Calculated properties

| Crystal | System | Functional | Remark | κ_L at 300 K with 1 × 10²¹ defects/cm³ [W/m·K] |
|---|---|---|---|---|
| zinc-blende SiC | H substitutional on C (HC), q = 0, 1 unpaired e⁻, off-site H | HSE06 (partly with r2SCAN force constants) + T-matrix and Boltzmann transport | the same calculation in r2SCAN missed its lab check; leaves out scattering by the defect's spin or reorientation; may not be converged in the phonon mesh; rough, as it's largely extrapolated to long waves; from a small supercell, whose images affect the defect strongly | 64.3 |